First-principles data

Task: estimate the r²SCAN+rVV10 result for Zn3In2Se6 (zinc indium selenide) in P3m1.
Answer: vacuum level shift ΔE_vac across the layer 3.40 eV, monolayer thickness t (top to bottom atomic plane) 16.64 Å, strain ε of the layer when freed from the bulk -0.3 %, center-to-center distance between adjacent layers in the bulk 19.25 Å and shortest interlayer contact 3.53 Å